Calculations on a La_Hf center in monoclinic hafnium oxide with hybrid DFT (HSE06) (remark: the host may rearrange around La_Hf(+1)) yield a net spin moment (charge +1) of 2 μB. Calculations on F on O's site next to N on O's site in α-Al2O3 (R-3c) with hybrid DFT (HSE06) yield a net spin moment (charge +3) of 1 μB, a net spin moment (charge +2) of 0 μB, a net spin moment (charge +1) of 1 μB, a net spin moment (charge 0) of 0 μB and a net spin moment (charge -2) of 0 μB. Calculations on Sc_Hf-Mg_Hf in HZO (Pc) (ordered alloy) with hybrid DFT (HSE06) (remark: the host may rearrange around Mg_Hf–Sc_Hf(+1)) yield a net spin moment (charge +1) of 2 μB. With hybrid DFT (HSE06), we obtain for an Ag_Zn center in wurtzite zinc oxide (P6₃mc) a net spin moment (charge +1) of 2 μB, a net spin moment (charge 0) of 1 μB and a net spin moment (charge -1) of 0 μB.